transition-state theory on rev-vdW-DF2//r²SCAN+rVV10 (no better than guessing on published processes) predicts that the initial uptake of bis(cyclopentadienyl)ruthenium with no inhibitor on uncovered Ru(0001) versus uncovered amorphous HfO2 (p_precursor = 10 Pa) (remark: this method missed its lab check on sticking probabilities; first steps on ideal surfaces, not a film's selectivity; one patch of a glass that a learned potential made; this approach missed its lab check on selectivity; uptake on Ru(0001) may be too high; uptake on bare HfO2 is rough) has a log10 of the uptake rate on Ru(0001) over that on bare HfO2 (150 °C) of 15.5 and a log10 of the uptake rate on Ru(0001) over that on bare HfO2 (250 °C) of 14.1.